Calculated properties

## Ca₂CoNi₃P₄ (P4̄m2)
r2SCAN results
remark: doubtful: it includes the strain energy of another functional's geometry
formation energy: -0.85 eV per atom